Y3PdZn2 intermetallic in P-3m1 by r2SCAN -> lowest optical phonon frequency at Γ (imaginary shown as negative) 57.92 cm⁻¹
indium gallium aluminum antimonide In2Ga2AlSb5 in I-4m2 by PBEsol -> lowest optical phonon frequency at Γ (imaginary shown as negative) 35.47 cm⁻¹, directionally averaged lattice thermal conductivity κL at 300 K 10.84 W/(m·K), lattice thermal conductivity perpendicular to the c axis at 300 K 12.38 W/(m·K), isotropic average of the lattice thermal conductivity tensor at 300 K in the absence of isotopic disorder 10.93 W/(m·K)
AgSbS in C2/m by PBEsol (remark: doubtful: it relaxed to a cell whose proportions differ from the given one's by over 8%) -> lowest optical phonon frequency at Γ (imaginary shown as negative) 24.74 cm⁻¹
tetragonal barium peroxide in I4/mmm, uniaxially strained by -0.75% along [001] by r2SCAN -> lowest optical phonon frequency at Γ (imaginary shown as negative) 166.8 cm⁻¹, direction-averaged optical dielectric constant 3.370, mean long-wavelength refractive index 1.836, birefringence n∥ − n⊥ relative to the optic axis 0.082 [experiment: unstrained BaO2 (I4/mmm): refractive index 1.85 (at 589 nm, greatest principal value)]